First-principles data

[SevenNet-0 (machine-learned potential)] Ti8MnFe5Pd2 [I4/mmm]: bulk modulus B0 = 175 GPa
[DFT-PBEsol] TbSeO3Cl [Pnma], (010) surface, 3.5-Å-thick slab: electron affinity (EA) = 4.9 eV
[r²SCAN+SOC] CaPt2 [P63/mmc], (10-10) surface, 9.3 Å film: workfunction = 3.3 eV
[hybrid DFT (HSE06)] SrIn4Ga3 [P4/mmm], Li_Ga (5-fold site), substitution level 1/12: electronic density of states near the Fermi level (within about 0.4 eV) = 0.287 states/eV per atom
[HISS] Cu2CdGeSe2Te2 [Fmm2], Ag substituting for Cu, 25% Ag: electronic density of states near the Fermi level (within about 0.4 eV) = 0.003 states/eV per atom
[hybrid DFT (HSE06)] In2Sn2BiSb [P-4m2]: theoretical energy gap = 0.0 eV
[DFT (r2SCAN)] PbCd3Se3Te [Pmm2], As_Te, substitution level 1/4: theoretical largest spacing between adjacent energy levels near the Fermi level = 1.676 eV, theoretical energy separation between the highest filled and lowest empty states = 0.000 eV
[HSE12] Ru2PtNiAl4 [P4/mmm], (110) surface, 6.4 Å film: electronic density of states near the Fermi level (within about 0.2 eV) = 0.288 states/eV per atom
[MACE-MPA-0 (machine-learned potential)] Ga5P3As2 [Cm]: Debye temperature ΘD from the average sound velocity = 360.4 K
[HISS] Cs2SnHgBr6 [R-3], (11-20) surface, 12.0-Å-thick slab: electron affinity (EA) = 4.2 eV
[DFT (r2SCAN)] Pb2SSe [Pm], Te_S (site 1 of 3), substitution level 1/12: energy of substitution = 0.5 eV
[DFT (LDA)] Ge2BiInTe5 [P3m1], neutral Ge_In, calculated in a cell of 36 atoms: electronic density of states near the Fermi level (within about 0.4 eV) = 0.276 states/eV per atom
[DFT (r2SCAN)] CaCu2Al [P63/mmc], neutral Ca-on-Al antisite, 32-atom cell, from the pure elements (remark: doubtful): defect formation enthalpy ΔHf = 2.3 eV
[DFT (LDA)] Ti6CSb2 [P-62m], Si_C, substitution level 1/6 (remark: doubtful: it includes the strain energy of another functional's geometry): energy of substitution = -1.0 eV
[hybrid DFT (HSE06)] Fe6B2Si [Immm], Co substituting for Fe (10-fold site), 1 in 24: electronic density of states near the Fermi level (within about 0.4 eV) = 0.294 states/eV per atom, spin polarisation near the Fermi level = -26.56 %, total spin magnetic moment of the cell = 62.46 μ_B, maximum atom-resolved spin moment = 2.961 μ_B
[r²SCAN-L] InAl5N3P3 [P3m1], Sb_P (next to 3 Al and 1 In), substitution level 1/12: electronic density of states near the Fermi level (within about 0.4 eV) = 0.103 states/eV per atom
[DFT (r2SCAN)] MgAg3 [P63/mmc], (0001) surface, 4.7-Å-thick slab: average nearest-neighbor distance ⟨dNN⟩ = 2.874 Å, height difference between the highest and lowest nuclei in the film = 2.344 Å, shortest interatomic distance = 2.874 Å
[hybrid DFT (HSE06)] MgPd4As2 [P1], neutral Mg vacancy (12-fold site), 28-atom cell, from the pure elements (remark: doubtful: it includes the strain energy of another functional's geometry): defect formation enthalpy ΔHf = 1.9 eV
[DFT (LDA)] KScSe2, slab model of the (11-20) surface, roughly 14 angstroms thick, using the ordered phase's crystallographic axes, outermost potassium atoms replaced by cesium: ionization potential (IP) = 3.6 eV
[HSE12] B5N3P2 [R3m], neutral P_N (site 1 of 3), calculated in a cell of 40 atoms: theoretical largest spacing between adjacent energy levels near the Fermi level = 1.056 eV, theoretical energy separation between the highest filled and lowest empty states = 1.056 eV
[DFT (r2SCAN)] CuSn2SeS3 [R-3m], neutral C_i, relative to the pure elements, supercell of 28 atoms: defect formation enthalpy ΔHf = 2.8 eV
[DFT (r2SCAN)] MgSnBr6 [R-3]: theoretical energy gap = 1.6 eV
[DFT-PBEsol] Zr3Ti3Ge2Si [P-62m], (10-10) surface, 6.1-Å-thick slab: workfunction = 3.7 eV
[MACE-MPA-0 (machine-learned potential)] NiAu4 [I4/m]: wavenumber of the lowest-lying optical phonon at the Brillouin zone centre (negative if imaginary) = 58.16 1/cm